{"formula": "tetragonal ScTaAg", "sg": "P4/nmm", "xc": "GGA-PBEsol", "ρ_0λ within the basal plane [10⁻¹⁶ Ω m²]": 12.81, "out-of-plane (c-axis) ρλ product [10⁻¹⁶ Ω m²]": 23.02, "ν_VRH": 0.308, "longitudinal wave speed c_L in a polycrystal [km/s]": 4.218, "speed of sound (shear waves, polycrystal) [km/s]": 2.222, "elastic Debye temperature θ_D [K]": 278.9}
{"formula": "trigonal BaSi2", "sg": "P-3m1", "case": "at 6 GPa", "xc": "GGA-PBEsol", "ρ_0λ within the basal plane [10⁻¹⁶ Ω m²]": 15.51, "out-of-plane (c-axis) ρλ product [10⁻¹⁶ Ω m²]": 24.07}
{"formula": "tetragonal YZrO₂", "sg": "P4/mmm", "xc": "r2SCAN+D3(BJ)", "ρ_0λ within the basal plane [10⁻¹⁶ Ω m²]": 7.472, "out-of-plane (c-axis) ρλ product [10⁻¹⁶ Ω m²]": 9.104}
{"formula": "trigonal In₂AlP₂As", "sg": "P3̄m1", "xc": "GGA-PBEsol", "ρ_0λ within the basal plane [10⁻¹⁶ Ω m²]": 13.14, "out-of-plane (c-axis) ρλ product [10⁻¹⁶ Ω m²]": 13.42, "ν_VRH": 0.314, "longitudinal wave speed c_L in a polycrystal [km/s]": 4.928, "speed of sound (shear waves, polycrystal) [km/s]": 2.567, "elastic Debye temperature θ_D [K]": 317.4}
{"formula": "hexagonal Pd₅In", "sg": "P6̄2m", "xc": "GGA-PBEsol", "ρ_0λ within the basal plane [10⁻¹⁶ Ω m²]": 8.621, "out-of-plane (c-axis) ρλ product [10⁻¹⁶ Ω m²]": 14.92, "ν_VRH": 0.365, "longitudinal wave speed c_L in a polycrystal [km/s]": 4.665, "speed of sound (shear waves, polycrystal) [km/s]": 2.150, "elastic Debye temperature θ_D [K]": 290.6}
{"formula": "tetragonal HfIrCu₂", "sg": "P4/mmm", "xc": "r²SCAN", "ρ_0λ within the basal plane [10⁻¹⁶ Ω m²]": 7.754, "out-of-plane (c-axis) ρλ product [10⁻¹⁶ Ω m²]": 22.17}
{"formula": "TiCd2Sn", "sg": "P4/mmm", "xc": "r²SCAN", "ρ_0λ within the basal plane [10⁻¹⁶ Ω m²]": 16.77, "out-of-plane (c-axis) ρλ product [10⁻¹⁶ Ω m²]": 20.06}
{"formula": "fcc iridium", "sg": "Fm3̄m", "case": "-0.75% strain applied along the [111] axis", "xc": "MGGAC", "ρ_0λ within the basal plane [10⁻¹⁶ Ω m²]": 3.784, "out-of-plane (c-axis) ρλ product [10⁻¹⁶ Ω m²]": 3.835}
{"formula": "Cd2InN", "sg": "R-3m", "xc": "GGA-PBEsol", "ρ_0λ within the basal plane [10⁻¹⁶ Ω m²]": 13.61, "ν_VRH": 0.322, "longitudinal wave speed c_L in a polycrystal [km/s]": 3.545, "speed of sound (shear waves, polycrystal) [km/s]": 1.817, "elastic Debye temperature θ_D [K]": 230.2}
{"formula": "Y2CuGa", "sg": "P4/mmm", "xc": "r²SCAN", "ρ_0λ within the basal plane [10⁻¹⁶ Ω m²]": 15.10, "out-of-plane (c-axis) ρλ product [10⁻¹⁶ Ω m²]": 16.75}
{"formula": "AuIn2Cu2Sb", "sg": "R-3m", "xc": "GGA-PBEsol", "ρ_0λ within the basal plane [10⁻¹⁶ Ω m²]": 11.32, "out-of-plane (c-axis) ρλ product [10⁻¹⁶ Ω m²]": 11.70, "ν_VRH": 0.445, "longitudinal wave speed c_L in a polycrystal [km/s]": 3.199, "speed of sound (shear waves, polycrystal) [km/s]": 1.010, "elastic Debye temperature θ_D [K]": 127.1}
{"formula": "tetragonal AlIrZn₂", "sg": "I4̄m2", "xc": "r²SCAN", "ρ_0λ within the basal plane [10⁻¹⁶ Ω m²]": 11.64, "out-of-plane (c-axis) ρλ product [10⁻¹⁶ Ω m²]": 20.43}
{"formula": "rhombohedral Zn₃C", "sg": "R3̄m", "xc": "r²SCAN", "ρ_0λ within the basal plane [10⁻¹⁶ Ω m²]": 8.326, "out-of-plane (c-axis) ρλ product [10⁻¹⁶ Ω m²]": 12.61}
{"formula": "tetragonal Cu₃Ni", "sg": "I4/mmm", "xc": "GGA-PBEsol", "ρ_0λ within the basal plane [10⁻¹⁶ Ω m²]": 8.545, "out-of-plane (c-axis) ρλ product [10⁻¹⁶ Ω m²]": 7.298}
{"formula": "ZrP", "sg": "R3m", "xc": "GGA-PBEsol", "ρ_0λ within the basal plane [10⁻¹⁶ Ω m²]": 34.89, "out-of-plane (c-axis) ρλ product [10⁻¹⁶ Ω m²]": 78.34}
{"formula": "tetragonal Ag₂Cu", "sg": "I4/mmm", "xc": "r²SCAN", "ρ_0λ within the basal plane [10⁻¹⁶ Ω m²]": 8.237, "out-of-plane (c-axis) ρλ product [10⁻¹⁶ Ω m²]": 8.521}
{"formula": "Sc2SbSe", "sg": "P-6m2", "xc": "r²SCAN", "ρ_0λ within the basal plane [10⁻¹⁶ Ω m²]": 24.02, "out-of-plane (c-axis) ρλ product [10⁻¹⁶ Ω m²]": 16.53}
{"formula": "hcp gold", "sg": "P6₃/mmc", "case": "hcp (A3) input geometry", "xc": "GGA-PBEsol", "ρ_0λ within the basal plane [10⁻¹⁶ Ω m²]": 8.148, "out-of-plane (c-axis) ρλ product [10⁻¹⁶ Ω m²]": 8.613}
{"formula": "PtZnAg2", "sg": "P-6m2", "xc": "SOGGA", "ρ_0λ within the basal plane [10⁻¹⁶ Ω m²]": 7.832, "out-of-plane (c-axis) ρλ product [10⁻¹⁶ Ω m²]": 16.21}
{"formula": "tetragonal PtCu", "sg": "P4/mmm", "case": "using the PtPd cell parameters", "xc": "GGA-PBEsol", "ρ_0λ within the basal plane [10⁻¹⁶ Ω m²]": 6.272, "out-of-plane (c-axis) ρλ product [10⁻¹⁶ Ω m²]": 11.51}
{"formula": "hexagonal SrAl₂", "sg": "P6/mmm", "xc": "GGA-PBEsol", "ρ_0λ within the basal plane [10⁻¹⁶ Ω m²]": 18.52, "out-of-plane (c-axis) ρλ product [10⁻¹⁶ Ω m²]": 9.142}
{"formula": "rhombohedral SrAgNiZn", "sg": "R3m", "xc": "r²SCAN", "ρ_0λ within the basal plane [10⁻¹⁶ Ω m²]": 12.34, "out-of-plane (c-axis) ρλ product [10⁻¹⁶ Ω m²]": 37.93}
{"formula": "rhombohedral MoV₂C₂", "sg": "R3̄m", "xc": "GGA-PBEsol", "ρ_0λ within the basal plane [10⁻¹⁶ Ω m²]": 6.940, "out-of-plane (c-axis) ρλ product [10⁻¹⁶ Ω m²]": 5.918, "ν_VRH": 0.270, "longitudinal wave speed c_L in a polycrystal [km/s]": 7.947, "speed of sound (shear waves, polycrystal) [km/s]": 4.460, "elastic Debye temperature θ_D [K]": 674.8}
{"formula": "tetragonal Hf₂NbGe", "sg": "P4/mmm", "xc": "GGA-PBEsol", "ρ_0λ within the basal plane [10⁻¹⁶ Ω m²]": 10.35, "ν_VRH": 0.326, "longitudinal wave speed c_L in a polycrystal [km/s]": 4.243, "speed of sound (shear waves, polycrystal) [km/s]": 2.155, "elastic Debye temperature θ_D [K]": 272.5}
{"formula": "rhombohedral Ti₂NP", "sg": "R3m", "xc": "GGA-PBEsol", "ρ_0λ within the basal plane [10⁻¹⁶ Ω m²]": 51.58, "out-of-plane (c-axis) ρλ product [10⁻¹⁶ Ω m²]": 56.27, "ν_VRH": 0.217, "longitudinal wave speed c_L in a polycrystal [km/s]": 9.086, "speed of sound (shear waves, polycrystal) [km/s]": 5.460, "elastic Debye temperature θ_D [K]": 789.2}
{"formula": "tetragonal NbIrNiZn", "sg": "I4̄m2", "xc": "GGA-PBEsol", "ρ_0λ within the basal plane [10⁻¹⁶ Ω m²]": 62.20, "ν_VRH": 0.364}
{"formula": "δ′-niobium(III) nitride", "sg": "P6₃/mmc", "case": "+0.8% strain applied along the [0001] axis", "xc": "r²SCAN", "ρ_0λ within the basal plane [10⁻¹⁶ Ω m²]": 30.44, "out-of-plane (c-axis) ρλ product [10⁻¹⁶ Ω m²]": 21.50, "energy difference ΔE with respect to the unstrained lattice [meV/atom]": 1.254, "longitudinal stress in uniaxial tension (+) or compression (−) [GPa]": 4.861}
{"formula": "rhombohedral SrMg₂Cu", "sg": "R3m", "case": "using the SrMg₂Pt cell parameters", "xc": "GGA-PBEsol", "ρ_0λ within the basal plane [10⁻¹⁶ Ω m²]": 10.60, "out-of-plane (c-axis) ρλ product [10⁻¹⁶ Ω m²]": 17.60}
{"formula": "Y2NiIn", "sg": "P4/mmm", "xc": "GGA-PBEsol", "ρ_0λ within the basal plane [10⁻¹⁶ Ω m²]": 13.19, "out-of-plane (c-axis) ρλ product [10⁻¹⁶ Ω m²]": 13.29, "ν_VRH": 0.301, "longitudinal wave speed c_L in a polycrystal [km/s]": 4.270, "speed of sound (shear waves, polycrystal) [km/s]": 2.279, "elastic Debye temperature θ_D [K]": 270.3}
{"formula": "rhombohedral WZrC₂", "sg": "R3̄m", "xc": "GGA-PBEsol", "ρ_0λ within the basal plane [10⁻¹⁶ Ω m²]": 11.28, "out-of-plane (c-axis) ρλ product [10⁻¹⁶ Ω m²]": 13.84}
{"formula": "tetragonal CdNi₂Ga", "sg": "P4/mmm", "case": "using the MgNi₂Ga cell parameters", "xc": "GGA-PBEsol", "ρ_0λ within the basal plane [10⁻¹⁶ Ω m²]": 7.125, "out-of-plane (c-axis) ρλ product [10⁻¹⁶ Ω m²]": 8.301}
{"formula": "tetragonal MoRh₂Zn", "sg": "I4/mmm", "case": "using the TaRh₂Zn cell parameters", "xc": "GGA-PBEsol", "ρ_0λ within the basal plane [10⁻¹⁶ Ω m²]": 13.21, "out-of-plane (c-axis) ρλ product [10⁻¹⁶ Ω m²]": 6.566}